crystal, space group, case, method, remark, result
V7Ni6, R-3m, "Hf_V center (6-fold site), 1 out of 28", PBEsol, -, density of states within about 0.4 eV of the Fermi level 1.235 states/eV per atom
(100) Cu3Al5 surface, C2/m, d_slab = 4.6 Å, r2SCAN, -, work function 4.33 eV
(001) VFePt2 surface, Pmmn, d_slab = 9.4 Å, PBEsol, doubtful, surface energy 2.25 J/m²
Hf2Sn2S5Se3, Pm, "neutral v_Se center (site 1 of 3), 24-atom cell, chemical potentials of the pure elements", optB86b-vdW, doubtful: it includes the strain energy of another functional's geometry, formation energy 1.37 eV